DFT results

Calculations on the reaction Al(N(CH3)2)(dmap)* → Al(N(CH3)2)* + dmap* on Al-terminated NiAl(100) (dmap: 1-dimethylamino-2-propoxide) with optB88-vdW//rev-vdW-DF2 (remark: the same calculation in rev-vdW-DF2 missed its lab check; only an estimate, as no saddle converged) yield an E_a from the adsorbed reactant of 1.01 eV.
Calculations on AlH2F(ads) → AlHF(ads) + H(ads) on Al-terminated Ni2Al3(10-11) with rev-vdW-DF2 (remark: this method missed its lab check) yield an E_a from the adsorbed reactant of 0.40 eV and a transition-state energy relative to the gas-phase reactant of -1.88 eV.
Calculations on the TiSi2(111) surface reaction SiHCl3* → SiCl3* + H* (C54 structure, Si-terminated slab, 8.8 at./nm² of preadsorbed Br) (1.36 nm² surface supercell) with r²SCAN+rVV10//rev-vdW-DF2 (remark: the same calculation in rev-vdW-DF2 missed its lab check on clean surfaces' barriers; the surface itself rearranges; the layer has a lower arrangement that the search missed; the search may have missed a lower arrangement of the layer; may include a further rebuilding of the surface; the layer is metastable) yield an E_a from the adsorbed reactant of 1.85 eV.
With r²SCAN+rVV10//rev-vdW-DF2, we obtain for cleavage of H from cyclo[CCH2CHCHCHCH2CH2CH]*, yielding cyclo[CCHCH2CH2CHCHCHCH]* and H*, on the (101) facet of Al/Cu-terminated θ-CuAl2 (remark: the same calculation in rev-vdW-DF2 missed its lab check) an E_a from the adsorbed reactant of 1.23 eV.